Computed values

Tris(cyclopentadienyl)lanthanum adsorbed on a full inhibitor layer of butanethiol (bound by BuSH → C4H9S* + ½ H2; 5.6 per nm²), less one molecule per cell, on clean TiN (100) facet (1.78 nm² surface unit cell) was studied in rev-vdW-DF2//r2SCAN+rVV10 (remark: not checked against measurements; the reference layer relaxed to a lower form), where its adsorption energy of the intact molecule, negative when bound equals -0.73 eV.
HfCl4 adsorbed on amorphous HfO2 with 6.7 F per nm² (1.19 nm² cell) was studied in HSE06-D3(BJ)//r2SCAN+rVV10 (remark: not checked against measurements; includes a rearrangement of the surface; one patch of a glass that a learned potential made; the slab has a lower form), where its adsorption energy of the intact molecule, negative when bound equals -2.05 eV.
Dicarbonyl(cyclopentadienyl)cobalt adsorbed on a full inhibitor layer of acetic acid (bound by AcOH → C2H3O2* + ½ H2; 6.7 per nm²) on clean Cu(111) (1.48 nm² surface unit cell) was studied in optB88-vdW//r2SCAN+rVV10 (remark: not checked against measurements), where its adsorption energy of the intact molecule, negative when bound equals -0.57 eV.
Trichloro(cyclopentadienyl)hafnium adsorbed on a full inhibitor layer of aniline (bound by aniline → C6H6N* + ½ H2; 2.7 per nm²) on bare W(110) (1.48 nm² cell) was studied in r2SCAN+rVV10 (remark: not checked against measurements), where its adsorption energy of the intact molecule, negative when bound equals -0.77 eV.
Within r2SCAN+rVV10, bis(ethylcyclopentadienyl)ruthenium adsorbed on clean Ru(10$\bar{1}$0) (0.92 nm² surface unit cell) (remark: crowded by its periodic images; its electronic state is in doubt; r2SCAN+rVV10's magnetism here may be an artefact; the adsorbed molecule has a nearly broken bond) is found to have an adsorption energy of the intact molecule, negative when bound of -3.80 eV.
Within r2SCAN+rVV10, (cyclopentadienyl)tris(dimethylamido)hafnium adsorbed on a full inhibitor layer of octylphosphonic acid (bound by OctPO3H2 + OH* → PC8H18O3* + H2O; 4.1 per nm²) on amorphous SiO2 with 4.1 OH per nm² (1.45 nm² cell) (remark: not checked against measurements; one patch of a glass that a learned potential made; the slab has a lower form) is found to have an adsorption energy of the intact molecule, negative when bound of -0.69 eV.